Computed values

Within PET-OMAD-S (machine-learned potential), InAl3Sb4 [Cm] is found to have a mean atomic volume of 30.4 A^3/atom.
Ba2EuNbO6 [I4/m] was studied in r²SCAN, where its spin polarisation of the electronic states near the Fermi level equals 99.99 %.
A (100) thin film of KAuBr3 (~11 Å thick, indexed on the ordered crystal's axes, outermost Br replaced by Cl) was studied in PBEsol (remark: doubtful), where its minimum distance d_min from a substitution site to any atom in the rest of the slab equals 2.315 Å.
Zn6TeS5 [P31m] was studied in DD-r2SCANH, where its computed E_gap equals 3.21 eV.